Simulation summary

formula & functional & remark & result \\
\hline
junction between Ca0.5Pb0.5SnO3 and CaHf0.75Sn0.25O3, strained to CaHf0.75Sn0.25O3 (001) & a dielectric-dependent hybrid with spin–orbit coupling & - & valence-band edge of Ca0.5Pb0.5SnO3 above that of CaHf0.75Sn0.25O3 1.231 eV; computed energy gap of Ca0.5Pb0.5SnO3 3.401 eV; computed energy gap of CaHf0.75Sn0.25O3 6.655 eV \\
junction between β-(Al0.125Ga0.875)2O3 and β-Al0.75In0.5Ga0.75O3, strained to β-Ga2O3 (010) & a dielectric-dependent hybrid with spin–orbit coupling & this method failed a lab check: barrier for holes & valence-band edge of β-(Al0.125Ga0.875)2O3 above that of β-Al0.75In0.5Ga0.75O3 -0.016 eV \\
2D heterostructure WTeS/WS2 & r²SCAN+rVV10 with HSE06 band edges & this method failed a lab check: barrier for holes & valence-band edge of WS2 above that of WTeS 0.174 eV \\
tetragonal AgInSe2 (110)/cubic InAs (110) interface & r²SCAN+rVV10 & - & ideal work of separation 1.11 J m⁻²; shortest interfacial contact distance 2.53 Å; potential step due to the interface dipole 0.35 eV \\
Sr (111) bonded to Nb-terminated 211 MAX-structured Nb2AlC (0001) & r²SCAN+rVV10 & - & work of separation W_sep 2.09 J m⁻²; work of adhesion (capped at twice the metal surface energy) 0.86 J m⁻²; wetting angle 0 degrees; separation between the metal and substrate slabs 3.00 Å \\
Si (111)–CoSi2 interface, with interfacial Ca & r²SCAN with HSE06 band edges & this method failed its lab check & n-type SBH 0.55 eV; p-type SBH 0.57 eV \\
WC-type MoP (10-11)/cubic Mg3NF3 (100) interface & r²SCAN+rVV10 & this method failed a lab check: work of separation & work of separation W_sep 1.46 J m⁻² \\
SiGe (001)–Zr2Ni interface & r2SCAN & - & interfacial energy σ -0.62 J m⁻² \\
half-Heusler VFeSb (110)/orthorhombic Zn2SnO4 (001) [spinel (100)] interface & r²SCAN+rVV10 & - & work of separation W_sep 1.86 J m⁻²; shortest interfacial contact distance 1.76 Å \\
tetragonal Nb5Se4 (100)/cubic SiC2N4 (100) interface & r²SCAN+rVV10 & this method failed a lab check: work of separation & work of separation W_sep 0.86 J m⁻² \\
cubic InSb (110)/perovskite GdScO3 (001) interface & r²SCAN+rVV10 & - & work of separation W_sep 0.81 J m⁻²; shortest interfacial contact distance 2.11 Å; interfacial dipole shift 0.81 eV \\
HfIr on an a-HfO2 substrate & r2SCAN & a learned potential made the glass & work function of the metal surface exposed by separating the interface 3.652 eV; work of adhesion Wad for rigid separation 3.872 J m⁻² \\
Cu3Au(111) on BeO(11−20) (wurtzite structure) & r²SCAN+rVV10 & - & separation between the metal and substrate slabs 2.40 Å \\
TiN (001) bonded to Pb-terminated tetragonal perovskite-structured PbTiO3 (100) & r²SCAN+rVV10 with HSE06 band edges & - & n-type SBH 0.45 eV \\
tetragonal LuVO4 (110)/cubic SrSe (100) & r²SCAN+rVV10 with HSE06 band edges & - & valence-band edge of LuVO4 above that of SrSe -3.25 eV; conduction-band edge of LuVO4 above that of SrSe -1.77 eV \\
Ta2Co on 6H-SiC(000-1) & r2SCAN & - & interfacial energy σ 1.57 J m⁻² \\
crystalline Pd3Zr on an a-ZrO2 substrate, with 2 O/nm² at the interface & r²SCAN with HSE06 band edges & a learned potential made the glass; doubtful & p-type SBH 3.563 eV \\
CuAu (101) bonded to wurtzite-structured AlN (11−20) & r²SCAN+rVV10 & - & separation between the metal and substrate slabs 2.11 Å \\
rock-salt CdO (100)/cubic RbBr (100) & r²SCAN+rVV10 with HSE06 band edges & - & valence-band edge of CdO above that of RbBr 1.82 eV; conduction-band edge of CdO above that of RbBr -2.67 eV \\
2D heterostructure HfS3/GaS & r²SCAN+rVV10 & - & binding energy between the layers 14.96 meV/Å²; separation between the two sheets 3.428 Å; dipole-induced potential step at the interface -0.009 eV \\
monoclinic ZnV2O6 (10-1)/hexagonal InN (10-10) & r²SCAN+rVV10 with HSE06 band edges & - & valence-band edge of ZnV2O6 above that of InN -1.63 eV; conduction-band edge of ZnV2O6 above that of InN 1.27 eV \\
hexagonal AlN (10-10)/rhombohedral MgCN2 (01-12) interface & r²SCAN+rVV10 & - & work of separation W_sep 1.85 J m⁻²; shortest interfacial contact distance 1.94 Å; interfacial dipole shift 0.59 eV \\
AlGaN2 (000-1)–Eu interface & r2SCAN & - & interfacial energy σ -0.14 J m⁻² \\
largely disordered Zr3Au on an a-HfO2 substrate, with 7 O/nm² at the interface & r²SCAN with HSE06 band edges & a learned potential made the glass; doubtful & p-type SBH 4.372 eV \\